Computed values

- free-standing (110)-cut membrane of rutile-structured TiO2 (P42/mnm) comprising 6 cationic layers, 2×1 lateral cell (38 Å²), no adsorbates, 2 substitutional In at Ti sites and 1 V_O, dopants in the subsurface cation layer: one-shot HSE06 on r2SCAN+rVV10 orbitals and geometries (remark: not checked against measurements) solution energy (taking up bixbyite In2O3 and giving off rutile TiO2) 1.056 eV per In
- the gas-phase protolysis SiH(CH3)3 + HBr → SiHBr(CH3)2 + CH4: ωB97M-V//ωB97X-D3(BJ) (remark: this method missed its lab check on activation energies) activation enthalpy at 298 K (from separated reactants, singlet path) 134.8 kJ/mol
- a-InGaZnO4 functionalized with OH at 6.9 groups/nm², surface Ga atom (bonded to 3 O, and to N of the adsorbate; 1.0 Å below the adsorbate-free surface's top heavy atom) beside the adsorbed product of the step O-H* + Ta(NtBu)(NEt2)3 → O-Ta(NtBu)(NEt2)2* + HNEt2, adsorbate coverage of 0.86 per nm²: r2SCAN+rVV10 (remark: one small patch, and a learned potential made the glass; the surface is metastable, as it has a lower form; the product may have lower forms) shortest bond length Ga-O 1.83 Å, longest bond length Ga-O 1.90 Å, bond length Ga-N (to the adsorbate) 1.98 Å
- Ga2O3 glass, reaction Ga-O + H2 → Ga-H + H-O of one molecule with one Ga-O bond, averaged over 3 representative bonds: r2SCAN on r2SCAN+rVV10 geometries (remark: the same calculation in r2SCAN+rVV10 missed its lab check on reaction energies; a learned potential made the glass; the search is unsure in glasses with a metal; reducing the cations instead may be far more favourable; at some sites the attacked bond doesn't fully break) reaction energy (from the free gas and the empty glass, negative if favourable) 1.17 eV
- amorphous mixed oxide of indium, gallium and zinc in the atomic proportions 4:1:1, O atom (neighbours In at 2.06 Å (which has 5 O), Zn at 2.13 Å (5 O), In at 2.15 Å (6 O), In at 2.29 Å (7 O)), pristine, quenched model 7, 1 eV broadening, energies calibrated against the measured ZnO peak: r2SCAN with a full core hole (remark: not checked against measurements; a learned potential made the glass) peak cross-section of the O K-edge absorption (1st of 2 peaks) 1.07 Mb, peak cross-section of the O K-edge absorption (2nd of 2 peaks) 0.82 Mb
- wurtzite CdSe (P63mc) with Br on 6.25% of the Se sites (1.1×10²¹ cm⁻³), periodic array of neutral dopants, at the undoped r2SCAN+rVV10 lattice, no spin-orbit coupling: DFT-r2SCAN (remark: not checked against measurements) Fermi level above the conduction band edge (undoped host with as many electrons in rigid bands) 1.498 eV, density of states at the Fermi level (undoped host with as many electrons in rigid bands) 2.2e+21 per eV per cm³
- clean W(110), reaction SiH3(NiPr2) → SiH3* + NiPr2* (dissociative adsorption), surface supercell of 1.13 nm²: transition-state theory on r2SCAN+rVV10 (remark: this method missed its lab check on barriers) log10 of the rate constant of crossing the barrier in s⁻¹ (from the adsorbed state, 100 °C) 5.7, log10 of the rate constant of crossing the barrier in s⁻¹ (from the adsorbed state, 200 °C) 7.2, log10 of the rate constant of crossing the barrier in s⁻¹ (from the adsorbed state, 300 °C) 8.2, log10 of the rate constant of crossing the barrier in s⁻¹ (from the adsorbed state, 400 °C) 8.9
- Si (elemental silicon), Zn_{Si}–Na_{i} pair, charge 0, spin 1/2, about Cs symmetry, nucleus: Si with 3 Si at 2.33 to 2.41 Å, 1 Zn at 2.71 Å and 1 Na at 2.77 Å, with the most spin: DFT-HSE06 (remark: probably depends on the cell's size; the isotropic part lacks core polarization) isotropic ²⁹Si hyperfine coupling a -106 MHz, axial ²⁹Si hyperfine coupling b (A∥ = a + 2b) -40.1 MHz
- amorphous In-Zn oxide (In:Zn = 5:1), In atom (bonded to 6 O; 3.18 Å from the defect) at two interstitial H from a split H2 (charge 0; as one H on metal and a hydroxyl; the metals nearest to either H are In at 1.8 Å, Zn at 2.3 Å, In at 2.6 Å, In at 2.8 Å and In at 3.2 Å): DFT-r2SCAN (remark: such values missed their lab check, which had only other elements; a learned potential made the glass) quadrupole coupling C_Q of ¹¹⁵In -254 MHz, field-gradient asymmetry η 0.26
- amorphous mixed oxide of indium, gallium and zinc in the atomic proportions 1:1:4, O atom (bonded to 1 In and 3 Zn; 3.97 Å from the defect) at an O vacancy with one H 3.8 Å away (charge -1; as H on metal; the missing O was bonded to 1 In, 1 Ga and 2 Zn; the metals nearest to the vacant site are Zn at 1.6 Å, In at 1.6 Å, Zn at 2.1 Å, Zn at 2.4 Å and Ga at 2.9 Å): DFT-r2SCAN (remark: such values missed their lab check; a learned potential made the glass; it may ionize in a larger cell; metals trap two of the electrons, and in HSE06 such forms are almost never as stable as charge +1) quadrupole coupling C_Q of ¹⁷O 1.89 MHz, field-gradient asymmetry η 0.76
- reaction TiCpCl3* → Ti(cyclo[CCHCHCHCH])Cl3* + H* on Al-terminated Al3Ti(110) precovered with 2.9 CH3CH(CH2)CH3 per nm², A = 1.4 nm²: harmonic transition-state theory on RPBE//rev-vdW-DF2 (remark: the layer rearranges into a higher form than its reference, and a lower one may exist; the search may have missed a lower arrangement of the layer; any barrier to entering the layer is left out; may be too fast, as any rise to the separated fragments isn't counted) log10 of the reaction probability per collision from the gas (300 °C, if the layer doesn't block it) -29.9
- GaN (P63mc) with Zn on 6.25% of the Ga sites (2.7×10²¹ cm⁻³), periodic array of neutral dopants, at the undoped r2SCAN lattice, no spin-orbit coupling: HSE06 on r2SCAN geometries (remark: not checked against measurements; unreliable, as the coarse k-mesh may polarize the carriers falsely; its carriers are neither clearly free nor bound) spin splitting of the conduction band edge (minority minus majority) 0.027 eV
- clean Ru(0001), band of the N-C stretch of CH2 bonded to N and Ru (mixed with the N-C stretch of CH3 bonded to N; one mode per cell) at the reacting site after the step NMe2* → MeN=CH2* + H* (earlier: NMe2 is adsorbed alone), simulation cell of 1.0 nm²: rev-vdW-DF2 (remark: not checked against measurements; the product may have lower forms) infrared intensity (per cell, field normal to the surface) 1.3 km/mol
- α-In2Se3-prototype monolayer GaInSSe2 (top to bottom Se-In-S-Ga-Se), polar form: 4-fold metal down, uniform switching, fixed cell, starting 4-fold down and 6-fold up, s = path length over all atoms: r2SCAN+rVV10 (remark: not checked against measurements) height of the middle anion above the metals' mean at s = 2.22 Å -0.07 Å, height of the middle anion above the metals' mean at s = 2.56 Å -0.17 Å, height of the middle anion above the metals' mean at s = 2.89 Å -0.27 Å, height of the middle anion above the metals' mean at s = 3.23 Å -0.35 Å, height of the middle anion above the metals' mean at s = 3.56 Å -0.41 Å, height of the middle anion above the metals' mean at s = 3.89 Å -0.44 Å
- (101)-oriented alpha-cristobalite SiO2 with 4.9 Q3 Si-OH surface sites per nm², band of the antisymmetric C-H stretch of CH3 bonded to C (6 modes per cell) at the reacting site after the step O-H* + Hf(OEt)4 → O-Hf(OEt)3* + EtOH, simulation cell of 1.6 nm²: r2SCAN+rVV10 (remark: such values missed their lab check in r2SCAN+rVV10; the product may have lower forms) harmonic wavenumber of the band's lowest mode 3083 cm-1, harmonic wavenumber of the band's highest mode 3107 cm-1
- cubic C (carbon) (Fd-3m), Al_{C}–Be_{C} pair, charge 0, spin 1/2, about Cs symmetry, nucleus: C with 3 C at 1.50 to 1.53 Å and 1 Al at 1.87 Å, 2.78 Å from the atom with the most spin, mean of 2 alike: DFT-HSE06 principal ¹³C hyperfine value (smallest in size) 11.6 MHz, principal ¹³C hyperfine value (middle in size) 12.0 MHz, principal ¹³C hyperfine value (largest in size) 40.3 MHz, core-polarization part of the isotropic ¹³C hyperfine coupling -10.3 MHz
- Pd in place of one Si atom 2.7 Å below the Si-terminated IrSi(011) surface, axes b < a < c: RPBE on rescaled rev-vdW-DF2 geometries (remark: the same calculation in rev-vdW-DF2 missed its lab check on pure metals; reference state: a whole plane shifted sideways, so it may depend on the slab's size) segregation energy (from the like site 4.5 Å deep, negative if this site is favored) 0.11 eV
- bare monoclinic HfO2(-111), surface Hf atom (bonded to 6 O, and to N of the adsorbate; 0.8 Å below the adsorbate-free surface's top heavy atom; one of 2 alike) beside intact adsorbed Zr(NMe2)4, coverage 0.76 per nm²: r2SCAN ΔSCF on r2SCAN+rVV10 geometries (remark: its lab check passed, but had no case like this; less sure for a transition metal in a compound) core-level Hf 4f7/2 binding-energy shift (relative to the substrate's own line) -0.22 eV, initial-state part of the Hf 4f7/2 shift (relative to the substrate's own line) -0.21 eV, final-state (screening) part of the Hf 4f7/2 shift (relative to the substrate's own line) -0.01 eV
- dimerized Si0.5Ge0.5(100)-(2×1) with all dimer atoms singly capped by hydrogen, etch step (*GeH)(*Si)2Si(OH) + H2O(g) + H2O(g) → (*GeH)(*Si)Si(OH)2 + *SiH + H2O(g) (H2O breaking the Si-Si back bond, with a second H2O as the proton's relay), reactant geometry at Si: r(Si–O) = 1.66, r(Si–Si) = 2.35 and 2.36, r(Si–Ge) = 2.47 Å, scissile bond 2.36 Å, A_cell = 1.22 nm²: r2SCAN+rVV10 (remark: one random arrangement of the alloy) Si-O distance at the transition state (a bond that the reaction forms) 1.70 Å, O-H distance at the transition state (a bond that the reaction forms) 1.04 Å, Si-H distance at the transition state (a bond that the reaction forms) 1.90 Å, O-H distance at the transition state (a bond that the reaction breaks, shorter of two) 1.14 Å, O-H distance at the transition state (a bond that the reaction breaks, longer of two) 1.45 Å, Si-Si distance at the transition state (a bond that the reaction breaks) 3.48 Å
- bare Mo(110), band of the symmetric Mo-C stretch of CH3 bonded to three Mo (one mode per cell) at the reacting site before the step Me* + H* → CH4 (earlier: CH4 dissociates at a bond to H), 1.1 nm² cell: r2SCAN+rVV10 mean length of the stretching bonds 2.349 Å, Cartesian force constant between the bond's two atoms (along the bond) 3.6 eV/Å²
- hcp Hf (30-34)[1-210] symmetric tilt grain boundary: DFT-r2SCAN (remark: not checked against measurements) work of separation 3.31 J/m²
- Fe on Ga's site near the interface of amorphous HfO2 on amorphous InGaZnO4, 2.9 Å into the amorphous InGaZnO4 from interface 1: HISS (remark: one site in one model; shallow levels aren't counted) stable charge with the Fermi level at the VBM of amorphous InGaZnO4 1 e, stable charge with the Fermi level at the CBM of amorphous InGaZnO4 0.00 e
- post-reaction complex for the gas-phase ligand metathesis AlF3 + SiH(CH3)3 → AlHF2 + SiF(CH3)3, in the singlet electronic state: ωB97X-D3(BJ) Si-F distance (bond that the reaction forms) 1.71 Å, Si-F Mayer bond order (bond that the reaction forms) 0.73
- cassiterite (stannic oxide), Co_{Sn} center, μ_tot(q = 0) = 1 μB, μ_tot(q = -1) = 2 μB, q = -1 in a metastable atomic configuration: DFT-r2SCAN (remark: a lower electronic state was found; this method missed its lab check) transition level above valence band (0/-1) 1.43 eV, transition level below conduction band (0/-1) 0.35 eV